Calculated properties

| compound | system | theory | remark | result |
|---|---|---|---|---|
| aqueous [Zn(CHO2)(H2O)5]⁺ | octahedral, singlet, ligand bound by 1 carboxyl O; ligand, in any protonation state: formate | B3LYP-D4/C-PCM with no outer waters | - | maximum harmonic frequency ω_max 3828 cm-1 |
| amorphous SiO2 surface model (OH coverage = 4.1 nm⁻²) | band of the torsion of OH bonded to Si (one mode per cell) at the reacting site after the step O-H* + SiH3(NiPr2) → O-SiH3* + HNiPr2, in-plane cell area of 1.5 nm² | DFT-PBEsol | not checked against measurements; one small patch, and a learned potential made the glass; the product may have lower forms; less sure, as it couples to atoms that were held | infrared intensity per cell for polarization perpendicular to the surface 4.0 km/mol |
| a-InZnO (In:Zn = 2:1) | Zn atom (bonded to 4 O; to 5 O without the defect; 2.29 Å from the defect) at an O vacancy holding two H (charge 0; as two H on metals; the missing O was bonded to 2 In and 2 Zn; nearest metals In at 2.1 Å, Zn at 2.2 Å, Zn at 2.3 Å, In at 2.3 Å and Zn at 3.3 Å) | HSE06 on r2SCAN geometries | such values missed their lab check; a learned potential made the glass | ⁶⁷Zn quadrupolar coupling constant C_Q 25.6 MHz |
| atomic O adsorbed on 4H-SiC(0001), with one H on each top Si atom | coverage 1.02 per nm², reacted: OH (with H from the surface, on Si) | r2SCAN+rVV10 | not checked against measurements; other products may be lower | E_ads for reactive adsorption from the gas phase (negative if exothermic) -6.29 eV |
| monoclinic HfO2 | vacancy–Y complex (VO–YHf), charge 0, spin 1/2, on the O site with 3 Hf at a mean 2.08 Å, about C1 symmetry, nucleus: O with 3 Hf at 2.05 to 2.11 Å, 2.11 Å from the atom with the most spin | r2SCAN on HSE06 geometries | in a test radical the isotropic part was over 25% off the all-electron value | isotropic ¹⁷O HFCC -8.39 MHz; ¹⁷O anisotropic HFCC A_aniso (A∥ = A_iso + 2A_aniso) -3.52 MHz |
| oxygen vacancy in amorphous mixed Ga–Zn oxide, metal ratio Ga:Zn = 2:1 | 168-atom supercell, sample 2 | HSE06 (relaxed in HSE06) | a learned potential made the glass; not checked against measurements | percolation barrier for migration, referenced to the deepest site, charge +2 1.70 eV |
| amorphous InGaZnO_x (In/Ga/Zn molar ratio 5/1/3) | In atom (bonded to 6 O at 2.03 to 2.50 Å), defect-free quenched configuration #2 | HSE06 on r2SCAN geometries | such values missed their lab check, which had only other elements; a learned potential made the glass | ¹¹⁵In NMR quadrupolar coupling parameter C_Q -354 MHz |
| gas-phase reaction Se(OtBu)2 → Se(OtBu) + OtBu | - | ωB97M(2)//PBE0-D3(BJ) | not checked against measurements | bond dissociation energy at 298 K (as an enthalpy) 254.3 kJ mol⁻¹ |
| otherwise adsorbate-free In0.25Ga0.75N(10-10) surface | reaction H* + H* → H2(g) (recombinative desorption) at two bonded surface atoms (Ga-H and N-H), A = 1.39 nm² per surface cell | transition-state theory on HSE06-D3(BJ)//r2SCAN+rVV10 | r2SCAN+rVV10 missed its lab check on barriers; one random arrangement of the alloy | log10 of the rate constant in s⁻¹ at 700 °C 1.2; log10 of the rate constant in s⁻¹ at 900 °C 3.3; log10 of the rate constant in s⁻¹ at 1100 °C 4.8 |
| the gas-phase reaction Mo(acac)3 → Mo(CH3C(O)CHC(CH2)O)(acac)2 + H | acac: acetylacetonate | a collision-limit estimate on r2SCAN-D4//PBE0-D3(BJ) with Lindemann falloff | not checked against measurements | lg(k_upper / s⁻¹) at 300 °C, 100 Pa of N2 -13.2 |
| (111)-oriented CoSi2 with a bare surface ending in the atomic planes Si, Co, Si | W atom (bonded to 6 C, and to Si of the surface) of intact adsorbed W(CO)6, adsorption density 0.91 nm⁻² | RPBE ΔSCF on r2SCAN+rVV10 geometries | its lab check passed, but had no case like this; partly dissociated, with a bond stretched by over 18%; its calibration, in a metal, may not carry over; at best metastable, as a reacted form is lower; less sure for a transition metal in a compound | W 4f7/2 BE (vs. EF, one-point calibration to experiment) 31.42 eV |
| the aqueous oxidation of the Si-Si bond of Si(SiH3)(OH)2-SiH3 (a cluster model of silicon) by H2SO5 | 3 further explicit waters, etchant at 1 mol/L, its parts already together, one-step oxidation | LC-ωPBE-D3(BJ)/SMD//B3LYP-D4 | this method missed its lab check; the change with temperature is unreliable; B3LYP-D4 and ωB97M-V disagree, so the saddle may be misplaced | base-10 logarithm of the per-bond Eyring rate in s⁻¹ at 80 °C and a pre-associated etchant concentration of 1 mol L⁻¹ -10.3; base-10 logarithm of the per-bond Eyring rate in s⁻¹ at 130 °C and a pre-associated etchant concentration of 1 mol L⁻¹ -8.6 |